Computed values

| Compound | Symmetry | System | Method | Surface energy [J/m2] |
|---|---|---|---|---|
| Fe2Zn | #164 | (20-21) face | r2SCAN | 1.94 |
| Mn2FeCr3O8 | #166 | (01-12) face | r2SCAN+U | 1.50 |
| Pu3Al | #221 | (110) face | r2SCAN | 1.29 |
| SrZnGa | #194 | (11-24) face | r2SCAN | 0.77 |